cubic RaBaSn2O6 in Fm-3m by DFT-r2SCAN -> mean electron effective mass 0.18 electron masses
Ge2Cl in P-3m1 by r2SCAN+D4 -> mean electron effective mass 0.12 electron masses
orthorhombic GaSeCl in Pnnm by DFT-r2SCAN -> mean electron effective mass 0.33 electron masses
YBiOS2 in P4/nmm by r2SCAN+rVV10 -> mean electron effective mass 0.20 electron masses
tetragonal SrInGaO4 in I-4 by DFT-r2SCAN -> mean electron effective mass 0.38 electron masses
rhombohedral SrPbO3 (strontium plumbate) in R-3 by DFT-r2SCAN -> mean electron effective mass 0.40 electron masses
cubic SbTeI (antimony telluroiodide) in F-43m by r2SCAN+rVV10 -> mean electron effective mass 0.40 electron masses
monoclinic Sb2OSeS in C2/m by r2SCAN+D4 -> mean electron effective mass 0.38 electron masses